Simulation summary

WCl5 adsorbed on α-cristobalite SiO2(101) with 4.9 Si-CH3 per nm² (coverage 0.61 per nm², intact) was studied in r2SCAN+rVV10 (remark: at best metastable, as a reacted form is lower in r2SCAN+rVV10), where its shortest nonbonded Cl···Si distance between adsorbate Cl and surface Si equals 3.55 Å and its largest change in tungsten-chlorine bond length on adsorption equals 0.078 Å.